DFT results

Mg4AgAu2 (space group R-3m) | r²SCAN | ε2^inter(3 eV) 8.0 | ε2^inter(5 eV) 3.4
orthorhombic Rh2In3 (space group Immm, no. 71) | r²SCAN | ε2^inter(0.5 eV) 84 | ε2^inter(0.75 eV) 22 | ε2^inter(1 eV) 13 | ε2^inter(1.25 eV) 12 | ε2^inter(1.5 eV) 11 | ε2^inter(2 eV) 9.6
monoclinic Ti5TaNb2 (space group Cm, no. 8) | r²SCAN | ε2^inter(3 eV) 19 | ε2^inter(5 eV) 9.4
orthorhombic ZrCu5Al7 (space group Imm2, no. 44) | r²SCAN | ε2^inter(3 eV) 22 | ε2^inter(5 eV) 7.7
rhombohedral SrNi2Rh (space group R-3m, no. 166) | r²SCAN | ε2^inter(3 eV) 10 | ε2^inter(5 eV) 4.0
hexagonal ordered Hf0.5Zr0.5CuGa (space group P-6m2, no. 187) | r²SCAN | ε2^inter(0.5 eV) 17 | ε2^inter(0.75 eV) 39 | ε2^inter(1 eV) 24 | ε2^inter(1.25 eV) 31 | ε2^inter(1.5 eV) 34 | ε2^inter(2 eV) 19
tetragonal ordered Mg3In0.8Al0.2 (space group P4/mmm, no. 123) | r²SCAN | ε2^inter(3 eV) 5.9 | ε2^inter(5 eV) 0.99
cubic MgPt7 (space group Fm-3m, no. 225) | r²SCAN | ε2^inter(3 eV) 9.0 | ε2^inter(5 eV) 4.6
Fe3Si (space group Pm-3m) | r²SCAN | ε2^inter(3 eV) 11 | ε2^inter(5 eV) 8.6
tetragonal Ti2V2Rh (space group I4/mmm, no. 139) | r²SCAN | ε2^inter(3 eV) 18 | ε2^inter(5 eV) 9.4
monoclinic La4Ni5Cu2 (space group P2/m, no. 10) | r²SCAN | ε2^inter(3 eV) 16 | ε2^inter(5 eV) 7.3
cubic Zr2MnRh (space group Fm-3m, no. 225) | r²SCAN | ε2^inter(3 eV) 10 | ε2^inter(5 eV) 12
tetragonal BaAu3Ge (space group P4/nmm, no. 129) | r²SCAN | ε2^inter(0.5 eV) 21 | ε2^inter(0.75 eV) 17 | ε2^inter(1 eV) 20 | ε2^inter(1.25 eV) 18 | ε2^inter(1.5 eV) 18 | ε2^inter(2 eV) 15
Zr3Ni2 (space group Immm) | r²SCAN | ε2^inter(0.5 eV) 82 | ε2^inter(0.75 eV) 49 | ε2^inter(1 eV) 38 | ε2^inter(1.25 eV) 35 | ε2^inter(1.5 eV) 37 | ε2^inter(2 eV) 24
rhombohedral Sc2Co3Si (space group R-3m, no. 166) | r²SCAN | ε2^inter(0.5 eV) 82 | ε2^inter(0.75 eV) 57 | ε2^inter(1 eV) 38 | ε2^inter(1.25 eV) 33 | ε2^inter(1.5 eV) 29 | ε2^inter(2 eV) 19
WMo2NiB3 (space group Cmcm) | r²SCAN | ε2^inter(3 eV) 17 | ε2^inter(5 eV) 14